First-principles data

Measurements on Ti2AlC (P63/mmc) find a resistivity of 23 μΩ cm (300 K). Within r2SCAN, H-phase Ti2AlC is found to have a resistivity at 300 K of 11.2 μΩ cm.
Zr6AgBi2 [P-62m] was studied in PBEsol, where its resistivity at 300 K equals 66.3 μΩ cm.
Within r2SCAN, ThTiGe3 [P6_3/mmc] is found to have a resistivity at 300 K of 41.5 μΩ cm.
Li3Pd4Pb [P4/mmm] was studied in r2SCAN, where its resistivity at 300 K equals 8.4 μΩ cm.
Within r2SCAN, Rb2Zn3GaP4 [C222] is found to have a resistivity at 300 K of 51.2 μΩ cm.
LiNi2Be [Fm-3m] was studied in PBEsol, where its resistivity at 300 K equals 4.8 μΩ cm.
Within r2SCAN, ScAu2 [I4/mmm] is found to have a resistivity at 300 K of 10.1 μΩ cm.
Within r2SCAN, BaAl2 [P6/mmm] is found to have a resistivity at 300 K of 63.2 μΩ cm.
Within r2SCAN, La3YSb2 [P-4m2] is found to have a resistivity at 300 K of 125.9 μΩ cm.
Ta2CP [P6_3/mmc] was studied in PBEsol, where its resistivity at 300 K equals 14.3 μΩ cm.
Within r2SCAN, Th2CH3 [P-3m1] is found to have a resistivity at 300 K of 61.4 μΩ cm.
Within PBEsol, Y2Ni2In [Cmmm] is found to have a resistivity at 300 K of 17.8 μΩ cm.
Within PBEsol, LuZrCN [P4/mmm] is found to have a resistivity at 300 K of 15.7 μΩ cm.
SrAl2H2 [P-3m1] was studied in PBEsol, where its resistivity at 300 K equals 25.7 μΩ cm.
SrPt3Be2 [P6/mmm] was studied in r2SCAN, where its resistivity at 300 K equals 8.5 μΩ cm.
Experiment gives TaB (Cmcm) a resistivity of 100 μΩ cm (293 K). Within PBEsol, TaB [Cmcm] is found to have a resistivity at 300 K of 8.6 μΩ cm.